Computed values

crystal; case; method; remark; W-projected weight of the conduction-band edge [%]; CB edge exchange splitting (minority spin minus majority spin) [eV]
SnO₂ (P42/mnm) doped on the Sn site at an atomic ratio W/(W+Sn) of 4.17% (1.1×10²¹ cm⁻³); periodic array of neutral dopants, at the undoped r2SCAN lattice, no spin-orbit coupling; LAK on r²SCAN geometries; "not checked against measurements; dopant states pin the Fermi level, so the carrier count is an estimate"; 1.7; -0.004